First-principles data

Calculations on Sc$_{3}$SiB$_{5}$ (space group R32, rhombohedral) (compare: mixture) with LDA yield a volume in the local-density approximation of 10.55 Å³/atom and an E$_{form}$ calculated within the LDA of -0.841 eV per atom.
With LDA, we obtain for ordered NiIn$_{0.5}$Ga$_{0.5}$ (space group Pmm2, orthorhombic) (compare: mixture) a volume in the local-density approximation of 14.85 Å³/atom and an E$_{form}$ calculated within the LDA of -0.300 eV per atom.